Compound; System; Theory; Remark; Result
W interface diffusion at the Cu(111) ∥ β-Si3N4(0001) CSL interface; matched at 9:1 surface cells, rotated by 0°, Si3N4 strained by -0.3% and -0.3%; DFT-PBEsol; "the same calculation in r2SCAN missed its lab check; an idealized interface"; "substitutional tungsten energy relative to the most stable tungsten state there 0.00 eV; substitutional tungsten–copper vacancy pair energy relative to the most stable tungsten state there 0.63 eV; ΔE of the W interstitial or interstitialcy vs. the most stable W configuration there 0.43 eV"
W diffusion along the Σ13 (31-40)[0001] symmetric tilt grain boundary in hcp Ru; -; DFT-r2SCAN; this method missed its lab check; "substitutional tungsten energy relative to the most stable tungsten state there 0.00 eV; substitutional tungsten–ruthenium vacancy pair energy relative to the most stable tungsten state there 1.42 eV; ΔE of the W interstitial or interstitialcy vs. the most stable W configuration there 2.33 eV"